Calculated properties

According to r²SCAN, an O atom (bonded to 2 In, 1 Ga and 1 Zn; 2.98 Å from the defect) at interstitial H (charge -1; as H on metal; nearest metals Zn at 1.7 Å, Zn at 1.8 Å, In at 3.0 Å, Ga at 3.0 Å and In at 3.2 Å) in a-InGaZnO (In:Ga:Zn = 2:1:2) (remark: such values missed their lab check; a learned potential made the glass; usually not the lowest form at this charge) has a ¹⁷O NMR quadrupolar coupling parameter C_Q of 2.71 MHz and a quadrupolar asymmetry of 0.89.

At the r²SCAN level, an O vacancy holding two H (charge +2) in amorphous In-Zn mixed oxide with a molar In-to-Zn ratio of 1:5 (remark: not checked against measurements; a learned potential made the glass; with the core hole its sign may differ; some sites include a lasting rearrangement of the glass) shows a 1σ spread of the initial-state O 1s core-level shift over 6 defect sites, each averaged over O within 4 Å of the defect excluding hydroxyl O, referenced to the same atoms without the defect of 0.05 eV.

According to rev-vdW-DF2, HCl/Si-terminated CoSi2(111) with an Cl precoverage of 9.9 nm⁻² (supercell area of 1.12 nm²) (remark: the surface itself rearranges; the layer rearranges into a lower form than its reference; the layer has a lower arrangement that the search missed; may include a further rebuilding of the surface) has a total net Bader charge summed over the adsorbate atoms of -0.02 e, a work function shift upon adsorption of 0.23 eV and a highest-frequency harmonic mode of the adsorbate of 2697 1/cm.

At the ωB97M-V//ωB97X-D3(BJ) level, the ligand-exchange reaction SiH2Cl2 + SiH4 → SiH3Cl + SiH3Cl in the gas phase (remark: not checked against measurements) shows a reaction enthalpy ΔHr (298 K) of 7.7 kJ mol⁻¹, a reaction free energy ΔG at 100 °C and 1 bar of 4.0 kJ mol⁻¹, a reaction free energy ΔG at 200 °C and 1 bar of 3.0 kJ mol⁻¹, a reaction free energy ΔG at 300 °C and 1 bar of 2.1 kJ mol⁻¹ and a reaction free energy ΔG at 400 °C and 1 bar of 1.1 kJ mol⁻¹.

According to rev-vdW-DF2//r2SCAN+rVV10, InMe3 adsorbed on fluorinated rutile GeO2(110), with 5.6 terminal F and 5.6 bridging F per nm² (undissociated, 0.93 molecules/nm²) (remark: not checked against measurements; its spin isn't that in which it was relaxed; partly dissociated, with a bond stretched by over 18%; the gap nearly closes, so it's sensitive to the cell and method; depends on the slab's thickness; at best metastable, as a reacted form is lower in r2SCAN+rVV10) has a binding energy to the surface (negative if bound) of -0.99 eV.

At the r2SCAN+rVV10 level, (Be, Ti) co-doped layered hexagonal GaN with 16.7% Be and 16.7% Ti on the cation sites, layers held flat (stress-free, Ga32Be8Ti8N48 SQS supercell, one configuration) (remark: not checked against measurements) shows a unit-cell edge length a of 3.251 Å and a unit-cell edge c of 4.647 Å.

According to r2SCAN+rVV10, Ca/Ti co-substituted wurtzite AlN with cation-site fractions of 16.7% Ca and 16.7% Ti ((0001) film, -2% biaxial strain, Al32Ca8Ti8N48 SQS cell, homogeneous polarization switching via the h-BN-like structure) has an average displacement of the anions with respect to the cations of 1.242 Å and a Z* of an anion averaged over its travel of -2.96 e.

According to RPBE at r2SCAN's lattice, the V(Te)-P(Te) associate in CdTe (charge +1, Cs symmetry, local vibrational mode: the 2nd highest of 4 found about its light atoms) has a harmonic wavenumber for a supercell of 64 lattice sites with single-k-point sampling of 313 1/cm.

According to GGA-PBEsol, the band of the bend of GeH bonded to three Si (2 modes per cell) at the reacting site before the step Cl* + H* → HCl(g) (at two top atoms that face each other across a trough (Ge-Cl and Ge-H)) on H/Si(110) (H-capped everywhere but the reacting site) (1.3 nm² surface cell) has an intensity-weighted centroid of the harmonic frequencies of 548 1/cm.

According to r2SCAN on r2SCAN+rVV10 geometries, intact adsorbed HF on a-InGaZnO4 (6.9 OH/nm²) (adsorbed at a surface density of 0.86 × 10¹⁴ per cm²) (remark: one small patch, and a learned potential made the glass; the surface is metastable, as it has a lower form; at best metastable, as a reacted form is lower; a bond of the surface opens) has an adsorbate-induced VL shift vs. the surface before adsorption of 0.62 eV.

According to r2SCAN+rVV10, one Kr atom in vitreous Y2Si2O7 (at one cell's bottleneck, in a ring of 2 Y, 3 Si and 5 O atoms, centred 1.69 Å from the nearest atom of the undisturbed glass, closest contact Kr to O 2.53 Å) (remark: not checked against measurements; a learned potential made the glass; bonds of the glass change) has a percolation barrier for permeation through the glass, measured from the free gas of 3.79 eV, a diffusion barrier (highest point on the lowest-barrier path through the glass, relative to the lowest-energy site) of 3.05 eV and a change in the permeation barrier due to zero-point motion of 0.02 eV.

At the r²SCAN level, In2O3 (Ia-3) with Mo on 1.56% of the In sites (4.8×10²⁰ cm⁻³) (periodic array of neutral dopants, site beside 6 O, at the undoped r2SCAN lattice, site symmetry -3, no spin-orbit coupling) (remark: not checked against measurements; another form is close in energy, and other methods may prefer it; dopant states pin the Fermi level, so the carrier count is an estimate) shows an impurity scattering potential for electrons (rms matrix element times cell volume) at q = 0.54 Å⁻¹ and 0.99 eV from the conduction band edge of 50 eV Å³.

At the optB88-vdW on rev-vdW-DF2 geometries level, an ordered monolayer of the phosphonic acid C11H25O4P (R-PO(OH)2 → RPO3H* + ½ H2, R = 11-hydroxyundecyl) on bare Ag(111) (3.47 molecules per nm², 1 per cell) (remark: not checked against measurements; noisy by about 0.05 eV) shows a bare-surface work function Φ0 of 4.82 eV.

According to r²SCAN, an In atom (with a share of the trapped electrons; neighbours O at 2.11, 2.17, 2.40 and 2.42 Å; nearest metal Zn at 2.57 Å; 2.39 Å from the defect) at an O vacancy holding one H (charge -1; as H on metal; the missing O was bonded to 2 In and 2 Zn; nearest metals Zn at 1.7 Å, Zn at 1.9 Å, In at 2.4 Å, Zn at 2.5 Å and Ga at 3.2 Å) in a-InGaZnO (In:Ga:Zn = 3:1:1) (remark: a learned potential made the glass; it may ionize in a larger cell; metals trap two of the electrons, and in HSE06 such forms are almost never as stable as charge +1; includes a lasting rearrangement of the glass) has a change in s-orbital occupation in the atomic sphere relative to the same atom in the defect-free structure of 0.22.

At the DD-PBE0 on HSE06 geometries level, Mg on Si's site in 3C-SiC (F-43m) (3C polytype, charge -1, spin 1/2, about C3v symmetry, nucleus: C with 4 Si at 1.88 to 1.89 Å, 2.89 Å from the atom with the most spin, mean of 3 alike) shows an A_iso(¹³C) of 12.4 MHz, a b(¹³C) (where A∥ = a + 2b) of 5.77 MHz and a spin density integrated over the atom's Voronoi cell of 0.052 electrons.

At the r²SCAN level, the S(O)-Lu(Hf) associate in monoclinic HfO2 (lowest-energy configuration for each charge state) (remark: not checked against measurements) shows a lowest of the three principal elastic dipole components, charge -1, Fermi level pinned to the VBM (positive = lattice dilation) of 1.0 eV, a middle eigenvalue of the elastic dipole tensor, charge state -1, EF at the valence band maximum (positive for lattice expansion) of 15.0 eV and a largest elastic dipole eigenvalue at charge -1, Fermi energy at the valence-band maximum (positive if the lattice expands) of 28.3 eV.

At the rev-vdW-DF2//r2SCAN+rVV10 level, the reaction Ga(NMe2)2* + F* + Ga(NMe2)3(g) → Ga(NMe2)3* + GaF(NMe2)2(g) at the added Ga atom (originally bonded to 6 F) on GaF3(01-12) + 1 GaF3 unit (2.01 nm² supercell) (remark: not checked against measurements; a state may be metastable) shows a ligand uptake energy (negative = exothermic) of 0.15 eV.

At the ωB97M-V/SMD//B3LYP-D4 with no outer waters level, the aqueous conversion of [Cd(CH2N5)2(H2O)4] (distorted octahedral, singlet, ligand bound by 2 ring N) to [Cd(CH2N5)2(H2O)2] (tetrahedral, singlet, ligand bound by 2 ring N) (balanced by liquid water; ligand, in any protonation state: 5-aminotetrazolate) (remark: not checked against measurements) shows a ΔG°(25 °C) of 9.2 kJ mol⁻¹.

According to r²SCAN, Na on Nb's site in B-Nb2O5 (C2/c) (remark: this charge state isn't settled) has a net atomic charge of Na from Bader analysis, defect charge state +4 of 0.90 e and a net atomic charge of Na from Bader analysis, defect charge state +1 of 0.88 e.

At the r2SCAN+rVV10 level, a single Sb adatom on bare C54-TiSi2(001) (incl. any reaction with the surface) (remark: this method missed its lab check; it reacts with the surface, and a lower structure may well be missing; the thin slab distorts; the surface is metastable, as it has a lower form) shows an energy released on adsorbing a free atom from vacuum (positive if exothermic) of 4.18 eV.

At the r2SCAN+rVV10 level, perovskite SrTiO3 with 6 Ca for Sr and 6 Hf for Ti in 8 formula units (one quasi-random cell, stress-free, space group P1, pseudocubic axes a ≤ b ≤ c) (remark: this method missed its lab check; the perovskite cell's tilts and polarity may come from its cation order; the cell is polar, so this may be a frozen ferroelectric's response; omits the quantum motion that keeps real SrTiO3 non-polar) shows an ω_soft (E ∥ a) of 137 1/cm, a frequency of the b-polarised soft phonon of 192 1/cm, a soft-mode wavenumber along c of 190 1/cm, a soft-mode fraction of the ionic dielectric constant along a of 0.16, a ratio of the soft-mode dielectric strength to the ionic permittivity along b of 0.16 and a soft-mode dielectric strength normalised to the sum over all polar phonons (E ∥ c) of 0.07.

According to RPBE//rev-vdW-DF2, adsorbed Ir(CH2CHCH2)3 on Ir(211) with preadsorbed NH at 7.7 per nm² (supercell area of 1.82 nm²) (remark: a rough estimate, and no saddle) has an E_pen through the adlayer (relative to the gas phase) of 2.45 eV.

At the r2SCAN+rVV10 with PBEsol's Born charges and ε∞ level, NaCl-type CaO with 8 Zn substituted for Ca per 16 formula units (one SQS supercell relaxed to zero stress, P1 symmetry, apc ≤ bpc ≤ cpc, monodomain, fixed-strain response at T = 0 K) (remark: this method missed its lab check) shows a minimum principal static relative permittivity of 18.7, an intermediate principal static dielectric constant of 21.1 and a highest principal value of the static permittivity tensor of 37.7.

According to CCSD(T)//ωB97X-D3(BJ), SbH2⁻ formation through loss of neutral NiPr2 in DEA to gaseous SbH2(NiPr2) (remark: not checked against measurements) has a 0 K thermochemical threshold energy of 0.66 eV.

According to r2SCAN+rVV10, the reaction OH* + CF3COOH → O2CCF3* + H2O (surface group's replacement) on anatase TiO2(001) ALD starting surface with 4.7 terminal hydroxyls (OH) per nm² (1.28 nm² supercell) (remark: not checked against measurements; a higher saddle may lie on the way; the saddle covers only a later part of the step; the saddle covers only part of the step) has a reverse barrier from the adsorbed products of 0.03 eV.

At the GGA-PBEsol level, Ni_6 on ML 1T-PtSe2 (most stable configuration found, no reaction with the surface) (remark: the same calculation in r2SCAN+rVV10 missed its lab check; a larger cell may hold a lower, longer shape; rests on an intact structure that is metastable against reacting with the surface; a cluster changed between flat and heaped in this method; the flat form isn't level) shows a −E_form per atom of the adsorbed cluster, relative to isolated adatoms (positive = stable) of 0.35 eV, an energy required to detach a single atom from the cluster onto the bare surface as an isolated adatom of 0.80 eV, an energy per atom relative to the bulk metal of 1.54 eV, an energy released per atom on forming the adsorbed cluster from free gas-phase atoms (positive if exothermic) of 3.92 eV, a splitting energy into 4-atom + 2-atom adsorbed clusters of 1.47 eV and a splitting energy into 3-atom + 3-atom adsorbed clusters of 1.20 eV.

According to r2SCAN on HSE06 geometries, the Nb(Mg) defect in MgO (charge 0, spin 3/2, about Oh symmetry, nucleus: Nb with 6 O at 2.21 Å, part of the defect and with the most spin) (remark: not checked against measurements) has a ⁹³Nb quadrupolar coupling constant (CQ) of 0.00 MHz.

At the RPBE//rev-vdW-DF2 level, SiH3SiH2 adsorbed on the Si-precovered (13.7 nm⁻²), Co/Si-terminated (100) surface of CoSi (supercell area of 1.17 nm²) (remark: the same calculation in rev-vdW-DF2 missed its lab check on clean surfaces) shows an E_form using SiH4 gas and H2 gas as references of -0.46 eV and an adsorption energy penalty vs. the clean surface (positive = weaker binding) of 1.05 eV.

At the rev-vdW-DF2 level, N2 on Rh(111) with 2.5 Me-amd nm⁻² preadsorbed (1.57 nm² cell, Me-amd: N,N'-dimethylacetamidinate) (remark: this method missed its lab check on clean surfaces) shows a ΔE_ads (negative for stable adsorption) of -0.70 eV.

At the PBEsol ΔSCF on HSE06 geometries level, an O atom (bonded to 3 Hf at 2.08 to 2.27 Å; 2.4 Å from the defect's centre; 4.4 Å into the amorphous HfO2 from the interface) at an O vacancy (charge +2; 5.1 Å into the amorphous HfO2 from the interface) in a stack of a-HfO2/a-Al2O3 stack (remark: atoms' shifts narrowly missed their lab check; one small model of the interface; includes a wider rearrangement of the stack) shows an O 1s XPS peak shift toward higher binding energy from the average position inside the amorphous HfO2 before the defect is introduced of 0.29 eV, an initial-state contribution to the O 1s core-level shift relative to the mean line position inside defect-free amorphous HfO2 of 0.41 eV and a core-hole screening part of the oxygen 1s XPS peak shift from the mean position inside the defect-free amorphous HfO2 layer of -0.12 eV.

At the DD-r2SCAN level, the N(O)-B(Si) associate in sinoite (Si2N2O) (lowest-energy configuration for each charge state) (remark: the supercell may bias an open shell's anisotropy; not checked against measurements) shows a minimum principal component of the elastic dipole tensor for q = 0 (positive = expansive) of -6.4 eV, a middle principal value of the elastic dipole tensor Pij at q = 0 (positive = expands the crystal) of -4.5 eV and a P1 in the 0 charge state (elastic dipole principal values ordered P1 ≥ P2 ≥ P3, positive for dilatation of the crystal) of -3.6 eV.

According to transition-state theory on RPBE with r2SCAN+rVV10's prefactor, a single W adatom on the Mo_0.75Zn_0.25 top layer of Mo(110) (remark: not checked against measurements; the added element's arrangement is assumed; the prefactor is assumed, and may be tenfold off) has a rate per path of the adatom exchange mechanism with a surface-layer atom at 25 °C of 1e-06 s⁻¹, a rate per path of the adatom exchange mechanism with a surface-layer atom at 100 °C of 0.0049 s⁻¹, a rate per path of the adatom exchange mechanism with a surface-layer atom at 250 °C of 75 s⁻¹ and a rate per path of the adatom exchange mechanism with a surface-layer atom at 400 °C of 16000 s⁻¹.